When CS2 [#64] (-2.4% biaxial strain in the (001) plane, other dimensions held) is calculated with HLE16, the median optical transition energy E_med is 4.304 eV.

We ran DFT-PBEsol on Ca2Au2Cu3 [#12] and found that its density of states within about 0.2 eV of the Fermi energy is 0.311 states/eV per atom.